Fe at the Σ3 (112)[11̄0] symmetric tilt grain boundary of bcc Mo, Γ = 1/0.73 atoms/nm² by r2SCAN meta-GGA (remark: not checked against measurements) → solute segregation energy at the fracture surface, lowest-energy site of both surfaces, relative to a substitutional site in bulk Mo (negative means attraction to the surface) -0.53 eV
interfacial Pd at coincident Mo(110)/TiN(001), one impurity atom per 0.84 nm², near-coincidence match of 12:10 surface cells, in-plane rotation 26.2°, misfit accommodated by straining TiN -1.9% and -4.1% by r2SCAN meta-GGA (remark: not checked against measurements; an idealized interface, with no sites tried inside the TiN; the fracture surfaces are metastable) → fracture-surface segregation energy of a solute from a substitutional site in bulk Mo to the TiN fracture surface, negative if bound 0.70 eV